First-principles data

With DFT (r2SCAN), we obtain for Zn2Au3TaO6 [C2/m] a ΔE_f of -1.41 eV/atom.
Calculations on Cs2MgGeTe2Se2 [C2/c] with HSE06+D3 yield a ΔE_f of -0.99 eV/atom.
Calculations on KNaBa4As2O [I4/mcm] with r²SCAN+rVV10 yield a ΔE_f of -1.27 eV/atom.
Calculations on PdGa5Al3O14 [Cm] with DFT (r2SCAN) yield a ΔE_f of -2.26 eV/atom.
With r²SCAN+D4, we obtain for Bi4Ge2Te5 [R-3m] a ΔE_f of -0.12 eV/atom.
Calculations on Ta4Ru5 [I4/mmm] with DFT (r2SCAN) yield a ΔE_f of -0.33 eV/atom.
Calculations on NaSbOF4 [C2/c] with r²SCAN+rVV10 yield a ΔE_f of -2.57 eV/atom.
With DFT (r2SCAN), we obtain for CsNaWOF6 [Cmc21] a ΔE_f of -3.00 eV/atom.
Calculations on Hf2RePt [Fm-3m] with DFT (r2SCAN) yield a ΔE_f of -0.73 eV/atom.
With DFT-PBEsol, we obtain for Ni2Ir3Ge3 [Pbam] a ΔE_f of -0.17 eV/atom.
Calculations on LiNiCuSi [F-43m] with DFT (r2SCAN) yield a ΔE_f of -0.33 eV/atom.
With DFT (r2SCAN), we obtain for Gd16ScAl15O47 [P1] a ΔE_f of -3.54 eV/atom.
With DFT (r2SCAN), we obtain for CaNi2Si2 [I4/mmm] a ΔE_f of -0.65 eV/atom.
Calculations on Ag3Bi4O12 [Im-3] with DFT (r2SCAN) yield a ΔE_f of -0.71 eV/atom.
Calculations on Ta3Fe5Be2 [P4/mbm] with DFT (r2SCAN) yield a ΔE_f of -0.05 eV/atom.
With DFT (r2SCAN), we obtain for Zr2ReAl3 [P63/mmc] a ΔE_f of -0.57 eV/atom.